## m-hafnia, Hf monovacancy (V$_{Hf}$), net spin 0 μB at charge 0 and 1 μB at charge -1
DFT-r2SCAN results
remark: a lower electronic state was found; the carrier changes its orbital on the way; one vibration describes it poorly; from an extrapolated curve; such barriers missed their lab check, and real ones can be far lower
classical activation energy for electron capture at charge 0, from the CC diagram: 0.01 eV